Calculated properties

Calculations on the (101) surface of Hf2Ge (I4/mcm) (4.1 Å film) with DFT-r2SCAN yield a mean distance to the nearest neighbour of 2.768 Å, a distance between the film's outermost nuclei of 2.533 Å and a shortest distance between two atoms of 2.754 Å.
Calculations on the (0001) tellurium-I surface (11.9 Å thick layer) with WC yield an electron affinity of 5.1 eV. Measurements on Te (P3121) find an electron affinity of 4.6 eV.
With DFT-PBEsol, we obtain for the (010) TaWMo2 surface (Immm) (9.0 Å thick layer) a work function of 4.7 eV.
With DFT-HSE06, we obtain for a zinc atom occupying an indium lattice site (Zn_In) in MgAgCuIn (F-43m) (1 out of 8) (remark: doubtful: it includes the strain energy of another functional's geometry) a substitution energy of -0.1 eV.
Calculations on the (110) VW3 surface (Fm-3m) (4.4 Å thick layer) with WC yield a work function of 4.8 eV.
Calculations on Rh6SnPb (Cmmm) with DFT-PBEsol (remark: doubtful: it relaxed to a cell whose proportions differ from the given one's by over 8%) yield a volume of 15 Å³ per atom.
Calculations on HgGaTeI (P3m1) with optB86b-vdW yield a volume of 33 Å³ per atom.
Calculations on an antimony atom occupying a germanium lattice site (Sb_Ge) (site 1 of 8) in Ge8SSe6Te (Pm) (1 out of 16) with r²SCAN+rVV10+SOC yield a calculated widest gap near the Fermi level of 0.704 eV and a calculated gap between filled and empty levels of 0.000 eV.
Calculations on Mo substituting for Fe in Zr2Nb3Fe (R-3m) (1 in 4) with vdW-DF-C09 (remark: doubtful: it includes the strain energy of another functional's geometry) yield a substitution energy of 0.2 eV.
With DFT-HSE06, we obtain for a neutral vacant indium site (Va_In) (14-fold site) in SrAg4In8 (C2/m) (26-atom simulation cell) a density of states within about 0.4 eV of the Fermi level of 0.302 states/eV per atom.
Calculations on NbMoSn4 (I4/mcm) with r²SCAN+SOC yield a density of states within about 0.4 eV of the Fermi level of 0.563 states/eV per atom.
Calculations on BaSrMg5Ag5 (Pmmm) with SevenNet-0 (machine-learned potential) yield a shear modulus (Hill average) of 18.21 GPa, a Young's modulus (Hill average) of 48.01 GPa, a highest zone-centre vibration of the computed cell of 257.6 cm⁻¹, an energy of mixing from Sr2Mg5Ag5 and Ba2Mg5Ag5 in the Pmmm structure of -0.530 meV/atom, a Poisson's ratio (Hill average) of 0.318 and a longitudinal speed of sound in a polycrystal of 3.688 km/s.
With r²SCAN+rVV10, we obtain for a tin atom occupying a germanium lattice site (Sn_Ge) in Ag2CdGeS4 (Pna21) (1 out of 4) a substitution energy of 0.0 eV.
Calculations on a neutral vacant sulfur site (Va_S) in NaPdPS4 (Fmmm) (28-atom simulation cell) with B1WC yield a calculated widest gap near the Fermi level of 2.160 eV and a calculated gap between filled and empty levels of 2.160 eV.
Calculations on Nb4PdPt5 (Cmmm) with DFT-r2SCAN yield a density of states within about 0.4 eV of the Fermi level of 0.617 states/eV per atom and an energy of mixing from Nb2Pt3 and Nb2Pd3 in the I4/mmm structure of 23.22 meV/atom.
Calculations on In2AlGa3N2As4 (P1) with DFT-r2SCAN yield a calculated band gap of 0.0 eV.